Calculated properties

baddeleyite (ZrO2), C_O-Nb_Zr associate, net charge -1, oxygen site of coordination number 4, defect symmetry C1
functional: PBEsol at r²SCAN's lattice
bond length C-Nb (at the defect): 1.948 Å